At the LDA level, In2SnTeO8 in Cmmm (remark: doubtful) shows an average ε∞ of 4.689 and a n∞ (orientational average) of 2.166. At the PBEsol level, Ca3PClIBr in Pmmm (remark: doubtful) shows an average ε∞ of 5.377 and a n∞ (orientational average) of 2.319. According to r2SCAN, Pb4TeSO10 in Cm has an average ε∞ of 4.128 and a n∞ (orientational average) of 2.032. At the PBEsol level, CaPbGeO4 in Fdd2 shows an average ε∞ of 4.548 and a n∞ (orientational average) of 2.132. At the PBEsol level, InGaLu2O6 in C2/m shows an average ε∞ of 4.882 and a n∞ (orientational average) of 2.209. According to HLE16, BeCdSe2 in I-42d has an average ε∞ of 5.257, a n∞ (orientational average) of 2.293 and a ne − no of -0.073. At the PBEsol level, ScInN2 in P3m1 (remark: doubtful) shows an average ε∞ of 7.352 and a n∞ (orientational average) of 2.712. According to GAM, Zr4Rh4Sb3As in P-43m (remark: doubtful) has an average ε∞ of 17.41 and a n∞ (orientational average) of 4.173.